{"formula": "orthorhombic hafnia (HfO2)", "sg": "Pca21, no. 29", "case": "Al-on-Hf substitution adjacent to an Y-on-Hf substitution", "xc": "hybrid DFT (HSE06)", "metastable acceptor level (0/-) above E_v [eV]": 1.69, "metastable acceptor level (0/-) below E_c [eV]": 4.40, "metastable double acceptor level (-/2-) above E_v [eV]": 1.26, "metastable double acceptor level (-/2-) below E_c [eV]": 4.82}